Compound & Case & Theory & Remark & Core-level Ir 4f7/2 binding energy (from the Fermi level, calibrated to one measured line) [eV] & Core-level Ir 4f7/2 binding-energy shift (relative to the substrate's own line) [eV] \\
\hline
Ir(111) (clean surface) & surface Ir atom (bonded to 9 Ir, and to C of the adsorbate; 0.2 Å above the adsorbate-free surface's top heavy atom; one of 2 alike) beside reacted CoCp(CO)2 (split into C5H5Co (on Ir) and 2 × CO (on Ir)), adsorbed at an areal density of 0.98/nm² & RPBE ΔSCF on r2SCAN+rVV10 geometries & its lab check passed, but had no case like this; other products may be lower & 61.07 & 0.27 \\